Within r2SCAN+rVV10, the reaction N2H4(g) → NH2* + NH2* (dissociative adsorption; NH2 goes to the N atom and NH2 to the In atom) at two bonded surface atoms (bare In and bare N) on clean InN(10-10) (1.61 nm² cell) is found to have a transition-state interatomic distance of the N–N bond made in the reaction of 1.87 Å, a d(N–In) at the TS (bond formed) of 3.68 Å, a transition-state interatomic distance of the N–N bond broken in the reaction of 2.22 Å and a lower limit of the transition-state imaginary frequency of 714 cm^-1.